DFT results

Compound  Space group  Case  Method  Remark  Result
PtNi2Al3  P-3m1  (10-10) surface, slab thickness = 7.2 Å  HISS  doubtful  density of states within about 0.2 eV of the Fermi level 0.302 states/eV per atom
TiNi3Al4  I4/mmm  (100) surface, 5.8 Å film  r²SCAN  -  density of states within about 0.2 eV of the Fermi level 0.657 states/eV per atom; spin polarisation near the Fermi level -0.41 %; largest spin moment on one atom 1.349 μB
lanthanum titanium trioxide  C2/m  -  r²SCAN  -  density of states within about 0.2 eV of the Fermi level 0.237 states/eV per atom
La6P5S  C2/m  (010) surface, slab thickness = 6.3 Å  r²SCAN+D4  -  density of states within about 0.2 eV of the Fermi level 0.405 states/eV per atom
tin arsenide  -  (110)-oriented slab, thickness ~12 Å, Si replacing the outermost Sn atoms  GGA-PBEsol  doubtful  density of states within about 0.2 eV of the Fermi level 0.372 states/eV per atom
Ti2Nb  I4/mmm  (001) surface, slab thickness = 17.5 Å  r²SCAN+SOC  -  density of states within about 0.2 eV of the Fermi level 1.689 states/eV per atom
Y2Zn6Ge3  P-62m  (10-10) surface, 19.4 Å film  GGA-PBEsol  -  density of states within about 0.2 eV of the Fermi level 0.295 states/eV per atom
VW8  I4/mmm  -  GGA-PBEsol  -  density of states within about 0.2 eV of the Fermi level 0.426 states/eV per atom
Ca3Ni4In4  I-43m  (001) surface, 11.5 Å film  HSE  -  density of states within about 0.2 eV of the Fermi level 0.435 states/eV per atom
NiAu  P4/nmm  -  HSE  -  density of states within about 0.2 eV of the Fermi level 0.218 states/eV per atom; largest spin moment on one atom 0.848 μB
Ti3In3Al2  P-62m  (10-10) surface, slab thickness = 19.2 Å  AM05  -  density of states within about 0.2 eV of the Fermi level 0.722 states/eV per atom
YbCuAs2  P4/nmm  (100) surface, slab thickness = 7.8 Å  r²SCAN+SOC  -  density of states within about 0.2 eV of the Fermi level 2.696 states/eV per atom
TaPtSe5  Cmcm  two-dimensional structure, 2L  HSE06+D3(BJ)  -  density of states within about 0.2 eV of the Fermi level 0.150 states/eV per atom
MnCo4Al5  P4/mmm  (110) surface, slab thickness = 6.0 Å  GGA-PBEsol  -  density of states within about 0.2 eV of the Fermi level 0.774 states/eV per atom; spin polarisation near the Fermi level -9.93 %; largest spin moment on one atom 3.011 μB
PdNiSn2  P-3m1  (10-10) surface, slab thickness = 3.5 Å  HSE  -  density of states within about 0.2 eV of the Fermi level 0.573 states/eV per atom
dicobalt carbide  Pnnm  -  GGA-PBEsol  -  density of states within about 0.2 eV of the Fermi level 0.947 states/eV per atom
TiNb2Mo6  P-1  -  r²SCAN+SOC  -  density of states within about 0.2 eV of the Fermi level 0.636 states/eV per atom
ordered In1.5Al0.5NAs  Cm  -  r²SCAN  -  density of states within about 0.2 eV of the Fermi level 0.120 states/eV per atom
Pt4Ni3Sn  I4/mmm  (100) surface, 3.9 Å film  AM05  -  density of states within about 0.2 eV of the Fermi level 1.466 states/eV per atom; spin polarisation near the Fermi level -63.10 %; largest spin moment on one atom 0.749 μB
Sc2Pd2Ga  Immm  (100) surface, slab thickness = 8.5 Å  GGA-PBEsol  -  density of states within about 0.2 eV of the Fermi level 0.767 states/eV per atom
Ta2WMn  Pmma  -  r²SCAN+rVV10  -  density of states within about 0.2 eV of the Fermi level 0.527 states/eV per atom
Pd4AuSn  C2/m  -  r²SCAN+D3(BJ)+SOC  -  density of states within about 0.2 eV of the Fermi level 0.382 states/eV per atom
BaCrS3  P63/mmc  (10-10) surface, slab thickness = 11.4 Å  HSE  -  density of states within about 0.2 eV of the Fermi level 0.104 states/eV per atom; spin polarisation near the Fermi level 70.85 %; largest spin moment on one atom 2.415 μB
Fr2N2Br  C2/m  (010) surface, slab thickness = 5.0 Å  r²SCAN  -  density of states within about 0.2 eV of the Fermi level 0.877 states/eV per atom